Calculated properties

Compound & Space group & Case & Method & Remark & ⁷⁵As nuclear quadrupole coupling constant [MHz] & N↑ − N↓ in the atom's Voronoi cell [electrons] \\
\hline
zincblende gallium arsenide & #216 & magnesium-vacancy pair (Mg$_{Ga}$–V$_{As}$), charge +1, spin 1/2, about C3v symmetry, nucleus: As with 4 Ga at 2.45 to 2.46 Å, 6.03 Å from the atom with the most spin, mean of 6 alike & DD-PBE0 on HSE06 geometries & this charge is never the stable one; not fully relaxed & 10.5 & 0.004 \\